Q: What does MACE-MPA-0 (machine-learned potential) give for tetragonal ordered LuW0.5Mo0.5 (P4mm, #99)?
A: The Hill-averaged shear modulus GH is 48.61 GPa, the polycrystalline Young's modulus (Hill) is 124.7 GPa, the C11 is 159.0 GPa, the C12 is 40.51 GPa, the C13 is 60.45 GPa and the C33 is 243.4 GPa.

Task: estimate the GFN1-xTB (tight binding) result for trigonal In4Al2P5As (P3m1, #156).
Answer: Hill-averaged shear modulus GH 25.18 GPa, polycrystalline Young's modulus (Hill) 66.93 GPa, C11 102.4 GPa, C12 48.53 GPa, C13 43.31 GPa and C33 111.8 GPa

Task: estimate the BEEF-vdW result for cubic BaSrHgSi (F-43m, #216).
Answer: Hill-averaged shear modulus GH 20.26 GPa, polycrystalline Young's modulus (Hill) 49.76 GPa, C11 60.18 GPa, C12 15.67 GPa, C44 19.03 GPa and ν (Hill average) 0.228

Q: What does r2SCAN give for cubic Be3CdS4 (P-43m, #215)?
A: The Hill-averaged shear modulus GH is 42.42 GPa, the polycrystalline Young's modulus (Hill) is 109.3 GPa, the C11 is 128.8 GPa, the C12 is 64.85 GPa and the C44 is 51.27 GPa.

Q: What does PET-MAD-S 1.6+D3(BJ) (machine-learned potential) give for triclinic BaSn7P10 (P1, #1)?
A: The Hill-averaged shear modulus GH is 17.09 GPa, the polycrystalline Young's modulus (Hill) is 44.44 GPa, the ν (Hill average) is 0.300, the longitudinal acoustic velocity (polycrystalline average) is 3.622 km s⁻¹, the transverse wave speed cT in a polycrystalline solid is 1.936 km s⁻¹ and the Debye characteristic temperature from elastic data is 217.7 K.

Q: What does PET-OMat-S (machine-learned potential) give for Al2Co5Ni (I4/mmm)?
A: The Hill-averaged shear modulus GH is 44.16 GPa, the polycrystalline Young's modulus (Hill) is 122.0 GPa, the C11 is 271.3 GPa, the C12 is 92.30 GPa, the C13 is 154.1 GPa and the C33 is 194.3 GPa.

Q: What does SevenNet-0 (machine-learned potential) give for orthorhombic Ba2Lu2Se5 (Ima2, #46)?
A: The Hill-averaged shear modulus GH is 14.20 GPa, the polycrystalline Young's modulus (Hill) is 37.93 GPa, the ν (Hill average) is 0.336, the longitudinal acoustic velocity (polycrystalline average) is 3.208 km s⁻¹, the transverse wave speed cT in a polycrystalline solid is 1.596 km s⁻¹ and the Debye characteristic temperature from elastic data is 165.0 K.

Task: estimate the PET-OMat-S (machine-learned potential) result for orthorhombic BaSrMg5Au5 (Pmmm, #47).
Answer: Hill-averaged shear modulus GH 21.95 GPa, polycrystalline Young's modulus (Hill) 57.94 GPa, ν (Hill average) 0.320, longitudinal acoustic velocity (polycrystalline average) 3.268 km s⁻¹, transverse wave speed cT in a polycrystalline solid 1.683 km s⁻¹ and Debye characteristic temperature from elastic data 195.1 K

Q: What does PET-OMat-S (machine-learned potential) give for orthorhombic ordered Rb2MgSn0.5Si0.5 (Amm2, #38) (cell parameters taken from Cs4Mg2SnSi)?
A: The Hill-averaged shear modulus GH is 4.05 GPa, the polycrystalline Young's modulus (Hill) is 10.27 GPa, the ν (Hill average) is 0.268, the longitudinal acoustic velocity (polycrystalline average) is 2.292 km s⁻¹, the transverse wave speed cT in a polycrystalline solid is 1.290 km s⁻¹ and the Debye characteristic temperature from elastic data is 119.4 K.

Q: What does MACE-MPA-0 (machine-learned potential) give for hexagonal Gd3NiAl3Ge2 (P-62m, #189)?
A: The Hill-averaged shear modulus GH is 47.66 GPa, the polycrystalline Young's modulus (Hill) is 119.2 GPa, the C11 is 120.1 GPa, the C12 is 58.14 GPa, the C13 is 50.22 GPa and the C33 is 162.8 GPa.

Q: What does PET-OMat-S (machine-learned potential) give for orthorhombic MgNiZn10 (Imm2, #44)?
A: The Hill-averaged shear modulus GH is 31.00 GPa, the polycrystalline Young's modulus (Hill) is 82.19 GPa, the ν (Hill average) is 0.326, the longitudinal acoustic velocity (polycrystalline average) is 4.147 km s⁻¹, the transverse wave speed cT in a polycrystalline solid is 2.109 km s⁻¹ and the Debye characteristic temperature from elastic data is 287.7 K.

Q: What does MACE-MPA-0 (machine-learned potential) give for In2B2PAsSb2 (Amm2)?
A: The Hill-averaged shear modulus GH is 10.34 GPa, the polycrystalline Young's modulus (Hill) is 28.80 GPa, the ν (Hill average) is 0.393, the longitudinal acoustic velocity (polycrystalline average) is 3.223 km s⁻¹, the transverse wave speed cT in a polycrystalline solid is 1.354 km s⁻¹ and the Debye characteristic temperature from elastic data is 162.4 K.